Simulation summary

DFT-PBE gives Hf1 O6 Sn1 Sr2 [I4/m] (-1% uniaxial strain along [110]) a calculated E_g^dir of 3.934 eV.